| Formula | Space group | System | Functional | Result |
|---|---|---|---|---|
| TiPt2Al4 | R-3m | +0.75% biaxial strain in the (11-20) plane | SevenNet-l3i5 (machine-learned potential) | energy relative to the unstrained cell 1.024 meV/atom; mean in-plane stress, positive in tension 1.361 GPa |
| GaInO6W | No. 163 | uniaxially strained by -1.5% along [0001] | DFT (PBEsol) | energy relative to the unstrained cell 1.344 meV/atom; uniaxial stress, positive in tension -2.237 GPa |